First-principles data

When vacancy-mediated migration of Fe in cubic nickel monoaluminide (NiAl) (#221) (on Al's site, paired with a vacancy of Al) is calculated with RPBE on r2SCAN geometries (remark: the same calculation in r2SCAN missed its lab check), the activation energy of diffusion at a fixed vacancy concentration is 1.97 eV.